The reaction HfCp(NMe2)3 → Hf(C5H5)(NMe2)2* + NMe2* (HfCp(NMe2)3 = (cyclopentadienyl)tris(dimethylamido)hafnium) on bare amorphous HfO2 (1.19 nm² cell) was studied in HSE06-D3(BJ)//r²SCAN+rVV10 (remark: not checked against measurements; one patch of a glass that a learned potential made), where its ΔE, separated reactants → adsorbed products, annealed surface equals -4.39 eV. Within transition-state theory on r²SCAN+rVV10, the reaction F* + Hf(MeCp)2Me(OMe) → OMe* + Hf(MeCp)2MeF (Hf(MeCp)2Me(OMe) = methoxo(methyl)bis(methylcyclopentadienyl)hafnium) on amorphous SiO2 bearing 4.1 fluorine atoms per square nanometer (1.45 nm² cell, gas at 10 Pa) (remark: this method missed its lab check on sticking probabilities; a higher saddle may lie on the way; an unconfirmed saddle; from a constrained structure, not a true saddle; one patch of a glass that a learned potential made; the slab has a lower form) is found to have a log10(k_−1/s⁻¹) for the reverse step at 250 °C of 3.8 and a log10 of the fraction of impinging molecules that react at 250 °C of -7.5. Within transition-state theory on optB88-vdW//r²SCAN+rVV10, the reaction SiMe2(C2H4CF3)(NMe2) → C7H15F3NSi* + H* (by C-H scission, with the H going to the surface's N; SiMe2(C2H4CF3)(NMe2) = (dimethylamino)dimethyl(3,3,3-trifluoropropyl)silane) on TiN (100), bare (1.16 nm² cell, gas at 10 Pa) (remark: r2SCAN+rVV10 missed its lab check on sticking probabilities; crowded by its periodic images; the product can fall back, so it assumes a further step that takes 1 s; with estimated vibrations) is found to have a log10 of the net turnover frequency in s⁻¹ at 150 °C, neglecting competing reactions of -11.4, a log10 of the net turnover frequency in s⁻¹ at 250 °C, neglecting competing reactions of -12.5, a log10 of the net turnover frequency in s⁻¹ at 350 °C, neglecting competing reactions of -13.3 and a log10 of the net turnover frequency in s⁻¹ at 450 °C, neglecting competing reactions of -13.8.